DFT results

Calculations on the H_i defect in alpha-quartz GeO2 (space group P3121) (in the growth that favours it most, with chemical potentials relative to the elements of -0.71 eV for H) with r2SCAN with HSE06 band edges (remark: not checked against measurements) yield a charge-state +1 formation energy (EF at the VB maximum) of -2.61 eV, a charge-state -1 formation energy (EF at the VB maximum) of 7.19 eV and a defect formation enthalpy with the Fermi energy at midgap of 0.13 eV.
With r2SCAN with HSE06 band edges, we obtain for interstitial K in monoclinic ZrO2 (space group P21/c) (in the growth that favours it most, with chemical potentials relative to the elements of -0.01 eV for K) (remark: a lower state may be missing; the defect may not keep this charge in a larger cell; not checked against measurements) a charge-state -1 formation energy (EF at the VB maximum) of 11.45 eV.
Calculations on the Si_P defect in GaP (in the growth that favours it most, with chemical potentials relative to the elements of 0 eV for Si and -1.05 eV for P) with r2SCAN with HSE06 band edges (remark: not checked against measurements) yield a charge-state 0 formation energy (EF at the VB maximum) of 1.31 eV, a charge-state -1 formation energy (EF at the VB maximum) of 1.53 eV and a defect formation enthalpy with the Fermi energy at midgap of 0.40 eV.
With r2SCAN with HSE06 band edges, we obtain for H on O's site in MgO (space group Fm-3m) (in the growth that favours it most, with chemical potentials relative to the elements of -0.71 eV for H and -5.95 eV for O) (remark: not checked against measurements) a charge-state +1 formation energy (EF at the VB maximum) of -3.48 eV, a charge-state -1 formation energy (EF at the VB maximum) of 9.82 eV and a defect formation enthalpy with the Fermi energy at midgap of -0.21 eV.